Computed values

| Formula | Case | Method | Ionization energy [eV] |
|---|---|---|---|
| TlI-type thallium(I) bromide | free-standing 2D crystal, 2-layer stack | r2SCAN+rVV10 | 5.44 |